Calculated properties

| crystal | case | theory | remark | E$_{B}$(O 1s) (adsorbate-free surface E$_{vac}$ = 0, calibrated to one experimental line) [eV] | O 1s CLS relative to the substrate component [eV] |
|---|---|---|---|---|---|
| a-HfO$_{2}$ (6.7 OH/nm²) | surface O atom (bonded to H, and to C of the adsorbate; donating an H bond to O; 0.5 Å above the adsorbate-free surface's top heavy atom) beside reacted CO2 (turned into CHO3 (with OH from the slab, on Hf)), coverage = 0.84/nm2 | HSE06 ΔSCF on r2SCAN+rVV10 geometries | its lab check passed, but had no case like this; one small patch, and a learned potential made the glass; other products may be lower | 537.33 | 2.98 |
| hydroxylated α-cristobalite SiO$_{2}$(101) (single silanols, 4.9 OH/nm²) | surface O atom (bonded to H and Si, and to Hf of the adsorbate; donating an H bond to Cl; 0.2 Å above the adsorbate-free surface's top heavy atom) beside the adsorbed product of the step Ta-O-H* + HfCl4 → Ta-O-HfCl3* + HCl (earlier: TaCl5 binds at O-H and loses Cl as HCl, then H2O replaces the grafted group's Cl with OH, releasing HCl (four times)), coverage = 0.61/nm2 | PBEsol ΔSCF on r2SCAN+rVV10 geometries | its lab check passed, but had no case like this; the product may have lower forms | 538.98 | 1.04 |